- monoclinic Pd<sub>3</sub>IrZr<sub>4</sub> (space group Pm): r2SCAN DOS at E<sub>F</sub> 0.70 per eV per atom
- BaAg2Au9 (space group R-3m): r2SCAN DOS at E<sub>F</sub> 0.27 per eV per atom
- tetragonal Ga<sub>2</sub>RuSc<sub>3</sub> (space group P4/mmm): r2SCAN DOS at E<sub>F</sub> 0.40 per eV per atom
- LaBi3 (space group Pm-3m): r2SCAN+rVV10 DOS at E<sub>F</sub> 0.54 per eV per atom
- monoclinic Ru<sub>2</sub>La<sub>2</sub>Si (space group C2/c): r2SCAN DOS at E<sub>F</sub> 0.60 per eV per atom
- monoclinic AuGe<sub>13</sub>Si<sub>17</sub>P (space group Pm): r2SCAN DOS at E<sub>F</sub> 0.077 per eV per atom
- monoclinic PuSeS (space group P2<sub>1</sub>/c): r2SCAN DOS at E<sub>F</sub> 0.64 per eV per atom
- monoclinic Fe<sub>4</sub>Y<sub>3</sub>Ge<sub>4</sub> (space group C2/m): r2SCAN DOS at E<sub>F</sub> 0.46 per eV per atom
- Y2Mg3Ag9 (space group C222): r2SCAN DOS at E<sub>F</sub> 0.48 per eV per atom
- La2GaAl (space group P21/m): r2SCAN DOS at E<sub>F</sub> 0.68 per eV per atom
- SrIrPdIn2 (space group P4/nmm): r2SCAN DOS at E<sub>F</sub> 0.49 per eV per atom
- CsCl-type NpAs (space group Pm-3m): r2SCAN DOS at E<sub>F</sub> 0.89 per eV per atom
- tetragonal Cu<sub>4</sub>Ti<sub>3</sub>Si<sub>6</sub> (space group I4/mmm): r2SCAN DOS at E<sub>F</sub> 0.27 per eV per atom
- trigonal RuNb<sub>2</sub> (space group P-3m1): r2SCAN DOS at E<sub>F</sub> 0.42 per eV per atom
- Cu12Zn3Ga (space group P4/mmm): r2SCAN DOS at E<sub>F</sub> 0.26 per eV per atom
- tetragonal Eu<sub>2</sub>SrSbI<sub>3</sub> (space group P4/mmm): r2SCAN+rVV10 DOS at E<sub>F</sub> 0.013 per eV per atom